Simulation summary

At the DFT-r2SCAN level, interstitial P in MgO (space group Fm-3m) (in the lowest form on its migration path) (remark: a rival form or path lies close; not checked against measurements) shows a lowest of the three principal elastic dipole components, charge +3, Fermi level pinned to the VBM (positive = lattice dilation) of 28.1 eV, an elastic dipole P_mid (intermediate eigenvalue, positive for outward expansion of the crystal), charge +3, EF = VBM of 28.1 eV and a largest principal value of the elastic dipole tensor in charge state +3 with the Fermi level at the VBM (positive for lattice expansion) of 41.6 eV.
According to DFT-HSE06, a F–C defect pair (F_{C}–C_{Si}) in 4H-SiC (in its lowest form at each charge) (remark: not checked against measurements) has a lowest eigenvalue of the elastic dipole tensor in charge state 0 (positive for lattice expansion) of -23.6 eV, a second-largest principal component of the elastic dipole tensor for charge state 0 (positive if the defect expands the lattice) of 2.7 eV and a maximum eigenvalue of the elastic dipole tensor Pij for q = 0 (positive = expansive) of 9.4 eV.
According to DFT-PBEsol, interstitial Sn in β-Si3N4 (space group P63/m) (in the lowest form on its migration path) (remark: not checked against measurements) has a lowest eigenvalue of the elastic dipole tensor in charge state 0 (positive for lattice expansion) of 4.9 eV, a second-largest principal component of the elastic dipole tensor for charge state 0 (positive if the defect expands the lattice) of 13.6 eV and a maximum eigenvalue of the elastic dipole tensor Pij for q = 0 (positive = expansive) of 13.6 eV.
According to DFT-PBEsol, F at an interstitial site (Fᵢ) in α-Co (in the lowest form on its migration path) (remark: a rival form or path lies close; the same calculation in RPBE missed its lab check) has a lowest eigenvalue of the elastic dipole tensor (positive for lattice expansion) of 20.3 eV, an intermediate eigenvalue of the elastic dipole tensor (positive for lattice expansion) of 20.3 eV and a largest eigenvalue of the defect force-dipole tensor (positive when the defect expands the lattice) of 25.4 eV.
According to DFT-r2SCAN, N on O's site next to interstitial Cu in monoclinic HfO2 (space group P21/c) (in its lowest form at each charge) (remark: the supercell may bias an open shell's anisotropy; not checked against measurements) has a lowest of the three principal elastic dipole components, charge +1, Fermi level pinned to the VBM (positive = lattice dilation) of 2.4 eV, an elastic dipole P_mid (intermediate eigenvalue, positive for outward expansion of the crystal), charge +1, EF = VBM of 9.4 eV and a largest principal value of the elastic dipole tensor in charge state +1 with the Fermi level at the VBM (positive for lattice expansion) of 15.0 eV.
According to DFT-PBEsol, interstitial Fe in C (space group Fd-3m) (in the lowest form on its migration path) (remark: the same calculation in r2SCAN missed its lab check) has a lowest of the three principal elastic dipole components, charge +1, Fermi level pinned to the VBM (positive = lattice dilation) of 20.2 eV, an elastic dipole P_mid (intermediate eigenvalue, positive for outward expansion of the crystal), charge +1, EF = VBM of 36.3 eV and a largest principal value of the elastic dipole tensor in charge state +1 with the Fermi level at the VBM (positive for lattice expansion) of 68.9 eV.
At the DFT-r2SCAN level, a vacancy–Zr defect pair (V_{In}–Zr_{In}) in c-In₂O₃ (in the lowest form on its migration path) (remark: a rival form or path lies close; not checked against measurements) shows a lowest of the three principal elastic dipole components, charge -2, Fermi level pinned to the VBM (positive = lattice dilation) of 2.6 eV, an elastic dipole P_mid (intermediate eigenvalue, positive for outward expansion of the crystal), charge -2, EF = VBM of 3.6 eV and a largest principal value of the elastic dipole tensor in charge state -2 with the Fermi level at the VBM (positive for lattice expansion) of 8.8 eV.
At the DD-r2SCAN level, interstitial O (Oᵢ) in indium gallium zinc oxide (InGaZnO₄) (space group P2/m) (with its cations ordered, in its lowest form at each charge) (remark: not checked against measurements) shows a lowest eigenvalue of the elastic dipole tensor in charge state 0 (positive for lattice expansion) of 7.2 eV, a second-largest principal component of the elastic dipole tensor for charge state 0 (positive if the defect expands the lattice) of 8.1 eV and a maximum eigenvalue of the elastic dipole tensor Pij for q = 0 (positive = expansive) of 18.3 eV.
At the DD-r2SCAN level, Sc on Ga's site in beta-Ga2O3 (space group C2/m) (in its lowest form at each charge) (remark: not checked against measurements) shows a lowest eigenvalue of the elastic dipole tensor in charge state 0 (positive for lattice expansion) of 6.9 eV, a second-largest principal component of the elastic dipole tensor for charge state 0 (positive if the defect expands the lattice) of 7.9 eV and a maximum eigenvalue of the elastic dipole tensor Pij for q = 0 (positive = expansive) of 8.6 eV.
According to DFT-PBEsol, F at an interstitial site (Fᵢ) in alpha-Al₂O₃ (in the lowest form on its migration path) (remark: not checked against measurements) has a lowest of the three principal elastic dipole components, charge -1, Fermi level pinned to the VBM (positive = lattice dilation) of 2.0 eV, an elastic dipole P_mid (intermediate eigenvalue, positive for outward expansion of the crystal), charge -1, EF = VBM of 19.0 eV and a largest principal value of the elastic dipole tensor in charge state -1 with the Fermi level at the VBM (positive for lattice expansion) of 19.0 eV.
According to DD-r2SCAN, a Sn–C defect pair (Sn_{Si}–C_{Si}) in Si (in its lowest form at each charge) has a lowest eigenvalue of the elastic dipole tensor in charge state 0 (positive for lattice expansion) of -8.3 eV, a second-largest principal component of the elastic dipole tensor for charge state 0 (positive if the defect expands the lattice) of -8.3 eV and a maximum eigenvalue of the elastic dipole tensor Pij for q = 0 (positive = expansive) of -6.2 eV.
According to DFT-r2SCAN, Li at an interstitial site (Liᵢ) in gallium nitride (GaN) (in the lowest form on its migration path) (remark: not checked against measurements) has a lowest of the three principal elastic dipole components, charge +1, Fermi level pinned to the VBM (positive = lattice dilation) of 4.2 eV, an elastic dipole P_mid (intermediate eigenvalue, positive for outward expansion of the crystal), charge +1, EF = VBM of 7.6 eV and a largest principal value of the elastic dipole tensor in charge state +1 with the Fermi level at the VBM (positive for lattice expansion) of 7.6 eV.